Computed values

WMgCa₂O₆ (P2₁/c, no. 14), Mg-on-W antisite (Mg_{W}) | HSE06 | (−1/−3) CTL above the VBM 2.12 eV | (−1/−3) CTL below the CBM 2.73 eV | (−3/−4) CTL above the VBM 2.59 eV | (−3/−4) CTL below the CBM 2.26 eV
In₂Ag₂Te₃S (C2, no. 5), In-on-Ag antisite (In_{Ag}) | r2SCAN+rVV10 with HSE06 band edges (remark: further charges may be stable) | (+2/0) CTL above the VBM 0.84 eV | (+2/0) CTL below the CBM 0.22 eV